Simulation summary

r2SCAN meta-GGA gives PdAl<sub>3</sub>O<sub>6</sub>H<sub>2</sub> (P-3m1, No. 164) a shear modulus of 89 GPa and a Young's modulus of 234 GPa.

r2SCAN meta-GGA gives Mn<sub>4</sub>Co<sub>8</sub>ZnGaSn<sub>2</sub> (P4/mmm, No. 123) a shear modulus of 90 GPa and a Young's modulus of 228 GPa.